| crystal | space group | case | functional | remark | E_f [eV] |
|---|---|---|---|---|---|
| CrPt6Sb | P4/mmm | neutral Cr vacancy defect, 32-atom cell, from the pure elements | SevenNet-0 (machine-learned potential) | - | 1.22 |
| MgTi2Rh3 | P4/mmm | neutral B interstitial, 24-atom cell, from the pure elements | MACE-MPA-0 (machine-learned potential) | - | 1.59 |
| Ba6PdN | C2/m | neutral H interstitial, 32-atom cell, from the pure elements | PBEsol | - | -0.72 |
| ordered ZnS0.125Se0.875 | P3m1 | neutral Zn vacancy defect (site 1 of 8), 48-atom cell, from the pure elements | PET-OMat-S (machine-learned potential) | - | 2.87 |
| ordered Ga0.375Al0.625As | Cm | neutral Al vacancy defect (site 2 of 4), 32-atom cell, from the pure elements | LDA | doubtful: it includes the strain energy of another functional's geometry | 4.05 |
| RhPdNi2Ge2 | P4mm | neutral antisite Pd on the Ge sublattice (next to 4 Ni, 4 Pd and 1 Rh), 24-atom cell, from the pure elements | HSE06 | doubtful: it includes the strain energy of another functional's geometry | 3.62 |
| TiSi2NbC4 | P3m1 | neutral Ti vacancy defect, 32-atom cell, from the pure elements | r²SCAN | - | 6.54 |
| tetraberyllium boride | P4/nmm | neutral antisite B on the Be sublattice (11-fold site), 40-atom cell, B-rich | PBEsol | - | 1.03 |
| La8SnBi3Te4 | R-3m | neutral La vacancy (next to 3 Bi and 3 Te), 32-atom cell, from the pure elements | LDA | doubtful: it includes the strain energy of another functional's geometry | 3.04 |
| VRu2Zn | Fm-3m | neutral antisite Zn on the vanadium sublattice, 32-atom cell, from the pure elements | PBEsol | - | 1.27 |
| ScIn2S4 | Imma | neutral Sc-on-In antisite (4-fold site), 28-atom cell, from the pure elements | LDA | doubtful: it includes the strain energy of another functional's geometry | -2.71 |
| SrScPd2Al | I-4m2 | neutral Sr interstitial, 25-atom cell, from the pure elements | PBEsol | - | 3.46 |
| Ca2SnS4 | Ama2 | neutral antisite Sn on the Ca sublattice (5-fold site), 28-atom cell, from the pure elements | r²SCAN | - | 4.11 |
| Sc2RhIn8 | P4/mmm | neutral In vacancy defect (site 3 of 3), 33-atom cell, from the pure elements | HSE06 | doubtful: it includes the strain energy of another functional's geometry | 1.18 |
| Cs2AgPbCl6 | I4/m | neutral Ag-on-Cl antisite, 40-atom cell, from the pure elements | optB88-vdW | doubtful: it includes the strain energy of another functional's geometry | 1.64 |
| La6BiAs3Te2 | P-1 | neutral Te-on-As antisite (site 2 of 2), 36-atom cell, from the pure elements | r²SCAN+SOC | doubtful: it includes the strain energy of another functional's geometry | 0.18 |
| Mg7In | C2/m | neutral antisite In on the Mg sublattice (next to 12 Mg), 32-atom cell, In-rich | PBEsol | - | -0.42 |
| NbRu5NiAl5 | I-4m2 | neutral Al vacancy (site 2 of 3), 24-atom cell, from the pure elements | PET-MAD-S 1.6 (machine-learned potential) | - | 4.08 |
| Ti3Ni2Si3 | Cmcm | neutral Ni vacancy defect, 48-atom cell, from the pure elements | r²SCAN | - | 1.86 |
| LiAgAl2S4 | I-4 | neutral Al interstitial, 32-atom cell, from the pure elements | HSE06 | doubtful: it includes the strain energy of another functional's geometry | 4.25 |
| Zr3TiN4 | Cmmm | neutral H interstitial, 32-atom cell, from the pure elements | LDA | doubtful: it includes the strain energy of another functional's geometry | 1.04 |
| YRhAl5 | P4/mmm | neutral antisite Y on the Al sublattice (11-fold site), 56-atom cell, from the pure elements | mBEEF | doubtful: it includes the strain energy of another functional's geometry | 1.39 |
| Ba2Ag4BiAs3 | P-4m2 | neutral interstitial Ag, 30-atom cell, from the pure elements | r²SCAN | - | 1.32 |
| SrH2S2 | P-3m1 | neutral Sr vacancy defect, 45-atom cell, from the pure elements | SCAN+rVV10 | doubtful: it includes the strain energy of another functional's geometry | 8.50 |